| Formula | System | Functional | Remark | Shortest bond from adsorbate N to surface Hf [Å] | Shortest bond from adsorbate H to surface Hf [Å] | Shortest bond from adsorbate Si to surface O [Å] | Largest Δd(Si-H) on adsorption [Å] | Largest Δd(Si-N) on adsorption [Å] | Largest Δd(C-N) on adsorption [Å] |
|---|---|---|---|---|---|---|---|---|---|
| SiH2(NMe2)2 adsorbed on hydroxylated monoclinic HfO2(-111), with 2.3 terminal OH and 2.3 bridging OH per nm² | adsorbed as the whole molecule, 0.76 per square nanometre | r²SCAN+rVV10 | a bond of the surface opens | 2.44 | 2.02 | 1.72 | 0.132 | 0.104 | 0.041 |